DFT results

In experiments on NaSbSe2 (Fm-3m), the band gap is 1.3 eV (298 K, approximate).
Task: estimate the HSE12s result for rhombohedral NaSbSe2 (R-3m).
Answer: calculated smallest direct gap 1.442 eV

Task: estimate the HISS result for KNa2BiBr6 (R3) (+1.6% biaxial strain in the (0001) plane).
Answer: volume 34.7 Å³/atom

Task: estimate the r2SCAN+D3(BJ)+SOC result for Ba2LaTaO6 (C2/m) (at 5 GPa).
Answer: volume 15.5 Å³/atom

Task: estimate the HSE06 hybrid DFT result for rhombohedral Pb2SbI (R-3m).
Answer: formation energy -0.34 eV/atom

Q: What does MACE-MPA-0 (machine-learned potential) give for rhombohedral InGaAl2O6 (R3m)?
A: The elastic constant C44 is 101.4 GPa, the Poisson's ratio (Hill average) is 0.315, the longitudinal speed of sound in a polycrystal is 7.408 km/s, the transverse speed of sound in a polycrystal is 3.853 km/s and the elastic Debye temperature is 583.4 K.

Q: What does HSE06 hybrid DFT give for rhombohedral Sn4CdSeTe4 (R3m) (keeping the Sn4GeSeTe4 lattice)?
A: The calculated smallest direct gap is 0.396 eV.

Q: What does PET-OMAD-S (machine-learned potential) give for Ru4AlSn3 (Im-3m)?
A: The bulk modulus is 189 GPa.

Q: What does DFT (PBEsol) give for VGa (Cmcm) (+1.5% biaxial strain in the (001) plane, other dimensions held)?
A: The lowest optical phonon at the zone centre (negative if imaginary) is 12.83 cm⁻¹.